crystal, space group, theory, average distance from Bi to its 6 nearest neighbors [Å]
BiPTe3, C2/m, r²SCAN+D3(BJ), 3.125
Ni6Sn4InBi, Amm2, r2SCAN, 2.655